Within PBEsol, Au₆Ag [C2/m] (remark: without LO-TO splitting) is found to have a highest Γ-point phonon frequency of 149 cm^-1.
CuBiS₂ [Pnma] was studied in PBEsol+D3 (remark: doubtful: it includes the strain energy of another functional's geometry), where its formation energy per atom equals -0.35 eV/atom. When it is measured, the formation enthalpy is -138.2 kJ/mol, or -0.3581 eV/atom (298 K, EMF).
Within PBEsol, the (001) surface of bcc Fe [Im-3m] (5.7 Å film) (remark: doubtful: it includes the strain energy of another functional's geometry) is found to have a specific surface energy of 3.03 J/m2. Measurements on Fe (δ, Im-3m) find a mean surface energy of 2.22 J/m² (high temperature, near melting point).
Within r2SCAN, Bi₇Sb [C2/m] (close dopant pair) (remark: doubtful) is found to have a density of states N(E) averaged over approximately EF ± 0.4 eV of 0.130 states/eV per atom.
Within PBE, the (112̄0) surface of Ga₅As₄Sb [R3m] (4.1 Å thick film) is found to have an EA of 3.79 eV.
Pt3Rh [Pm-3m] was studied in revPBE (remark: doubtful: it includes the strain energy of another functional's geometry), where its mixing enthalpy (reference states: Rh and Pt, both in space group Fm3̄m) equals -12.22 meV atom⁻¹.
An Ag(Cd) center in CdGa₂GeN₄ [I4̄] (+1.5% biaxial strain in the (001) plane, 1/4 doping) was studied in r2SCAN (remark: doubtful), where its total spin moment per cell equals 0.334 μ_B and its largest on-site spin moment equals 0.077 μ_B.
Within PET-OMat-S+D3(BJ) (machine-learned potential), a Te(As) center in zincblende GaAs (sublattice concentration 1/16) is found to have an energy of substitution of 0.37 eV.